{"formula": "NaAuC2", "sg": "P4/mmm", "xc": "r2SCAN", "bulk modulus [GPa]": 53}
{"formula": "KNaTeBr6", "sg": "P312", "case": "(11-20) surface, 11.0 Å film", "xc": "LDA", "remark": "doubtful: it includes the strain energy of another functional's geometry", "surface energy [J/m²]": 0.40}
{"formula": "In6GaSb7", "sg": "P1, #1", "case": "neutral Ga self-interstitial (Ga_i), 28-atom supercell, elemental reference states", "xc": "r²SCAN+SOC", "remark": "doubtful: it includes the strain energy of another functional's geometry", "formation energy [eV]": 1.56}
{"formula": "TaNiSi(10-11) surface", "sg": "R-3m, #166", "case": "13.2-Å-thick slab", "xc": "r2SCAN", "surface energy [J/m²]": 2.37}
{"formula": "AgAlSTe", "sg": "Cc, #9", "xc": "HSE06", "mean distance from Te to its 4 nearest neighbours [Å]": 2.710}
{"formula": "ZnTiO3(100) surface", "sg": "P-1, #2", "case": "9.9-Å-thick slab", "xc": "HSE06", "electron affinity [eV]": 2.47}
{"formula": "TiNbVIr", "case": "(110) film, about 13 Å thick, with Ru for the outermost Ir", "xc": "r2SCAN", "work function [eV]": 4.41}
{"formula": "CaCoF4(101) surface", "sg": "I41/a, #88", "case": "9.4-Å-thick slab", "xc": "r²SCAN+rVV10", "largest spin moment on one atom [μB]": 2.668}
{"formula": "Nb3W6TaMo2", "sg": "Immm", "xc": "HSE06", "calculated band gap [eV]": 0.00}
{"formula": "Zr5Cu3", "sg": "P4/mmm, #123", "case": "neutral interstitial O (O_i), 32-atom cell, Zr-rich growth conditions", "xc": "LDA", "remark": "doubtful: it includes the strain energy of another functional's geometry", "formation energy [eV]": -5.70}
{"formula": "Sn3S4Se2", "sg": "P3m1", "case": "Sb substituting for Se (site 1 of 2), 1 in 14", "xc": "LDA", "remark": "doubtful: it includes the strain energy of another functional's geometry", "substitution energy [eV]": 1.79}
{"formula": "In5NP4", "sg": "I-4, #82", "case": "neutral missing In atom (VIn) (next to 1 N), 30-atom host supercell", "xc": "PBEsol", "remark": "doubtful", "net spin moment of the cell [μB]": 0.224, "largest spin moment on one atom [μB]": 0.014}
{"formula": "Ge2Si(10-10) surface", "sg": "P-3m1, #164", "case": "H-passivated thin film, t = 3.4 Å", "xc": "HSE06", "calculated smallest direct gap [eV]": 3.078}
{"formula": "PtCu5", "sg": "Cm, #8", "case": "substitutional Co on the Cu site (CoCu) (site 5 of 5), substituted fraction x = 1/30", "xc": "r2SCAN", "lattice constant a [Å]": 9.445, "lattice constant b [Å]": 2.697, "lattice constant c [Å]": 6.027, "mean distance from the doped site to its 12 nearest neighbours [Å]": 2.608, "change in volume per atom [%]": 0.086}
{"formula": "MgIn3Sn2(010) surface", "sg": "Cmmm, #65", "case": "14.3-Å-thick slab", "xc": "r2SCAN", "remark": "doubtful", "density of states within about 0.2 eV of the Fermi level [states/eV per atom]": 0.479}
{"formula": "MgCd4Te5", "sg": "R3m", "xc": "HSE06", "calculated band gap [eV]": 1.72}
{"formula": "Sc7Te", "sg": "Cmcm", "case": "Se substituting for Te, 1 in 4", "xc": "HSE06", "density of states within about 0.4 eV of the Fermi level [states/eV per atom]": 0.853}
{"formula": "PuPt2", "sg": "Fd-3m", "xc": "LDA", "density of states within about 0.4 eV of the Fermi level [states/eV per atom]": 2.241, "spin polarisation near the Fermi level [%]": 80.16, "largest spin moment on one atom [μB]": 4.924}
{"formula": "CsSnFBr2", "sg": "P21/m", "case": "(010) surface, 6.6 Å film", "xc": "PBEsol", "remark": "doubtful: the cells may differ in a second way, such as a distortion that only some of them made, so their differences needn't come from the stated change", "ionization energy [eV]": 5.78}
{"formula": "Hf2TiSe6", "case": "neutral missing Ti atom (VTi) in a sheet, 36-atom host supercell", "xc": "r2SCAN", "height between the outermost atoms [Å]": 3.155, "mean outward shift of the defect site's first shell of neighbours [Å]": 0.142, "largest shift of a host atom [Å]": 0.154}
{"formula": "Ta7W", "sg": "P-4m2, #115", "xc": "HSE06", "remark": "doubtful: it includes the strain energy of another functional's geometry", "formation energy [eV per atom]": 0.01}
{"formula": "CaYIr4", "sg": "F-43m, #216", "case": "neutral interstitial B (B_i), 24-atom host supercell", "xc": "LDA", "density of states within about 0.4 eV of the Fermi level [states/eV per atom]": 0.710}
{"formula": "PtFeO2", "sg": "R-3m", "case": "(11-20) surface, 5.6 Å film", "xc": "r2SCAN", "density of states within about 0.2 eV of the Fermi level [states/eV per atom]": 0.441, "spin polarisation near the Fermi level [%]": 32.76, "largest spin moment on one atom [μB]": 3.932}
{"formula": "GeBi4Te7", "sg": "P-3m1, #164", "case": "substitutional Sr on the Bi site (SrBi) (site 2 of 2), substituted fraction x = 1/16", "xc": "MACE-MPA-0 (machine-learned potential)", "remark": "doubtful: it includes the strain energy of another functional's geometry", "substitution energy [eV]": -2.30}
{"formula": "Co2PtPd", "sg": "P4/mmm", "xc": "PBEsol", "bulk modulus [GPa]": 232}
{"formula": "Cd2HgZn3Te6", "sg": "Pm", "case": "neutral Te vacancy (site 2 of 6), 24-atom cell, from the pure elements", "xc": "r2SCAN", "formation energy [eV]": 2.82}
{"formula": "RbCdInCl6(11-20) surface", "sg": "P312, #149", "case": "6.7-Å-thick slab", "xc": "N12", "calculated band gap [eV]": 3.35}
{"formula": "SrBi2HfO6", "sg": "R3, #146", "xc": "PBEsol", "volume [Å³ per atom]": 15.4}
{"formula": "Ba4AgGe(001) surface", "sg": "C2/c, #15", "case": "12.3-Å-thick slab", "xc": "r²SCAN+SOC", "remark": "doubtful: it includes the strain energy of another functional's geometry", "surface energy [J/m²]": 0.43}
{"formula": "MgCu2In", "case": "(110)-oriented film, approx. thickness 11 Å, Zn instead of the outermost Cu", "xc": "HSE06", "calculated band gap [eV]": 0.00}
{"formula": "Cs2VF4(100) surface", "sg": "I4/mmm, #139", "case": "8.5-Å-thick slab", "xc": "HSE06", "remark": "not the ground state", "ionization energy [eV]": 2.60}
{"formula": "HfTiCrIr", "sg": "I4/mmm, #139", "xc": "MACE-MPA-0 (machine-learned potential)", "volume [Å³ per atom]": 15.7}